At the PBEsol on HSE06 geometries level, the gold-oxygen pair (Au_Si–Oᵢ) in elemental silicon-I (charge 0, spin 1/2, about Cs symmetry, nucleus: Au with 4 Si at 2.37 to 2.43 Å, part of the defect, 2.42 Å from the atom with the most spin) shows a Voronoi atomic spin population ρ of 0.141 electrons.